According to CHGNet 0.3.0 (machine-learned potential), CuPt-ordered AlGaAs2 has a volume of 23.6 Å³/atom.
At the DFT-HSE06 level, tetragonal Ge1 O4 Si1 (I-4, tetragonal) ((3,3) superlattice) shows a mean electron effective mass of 0.65 m_e.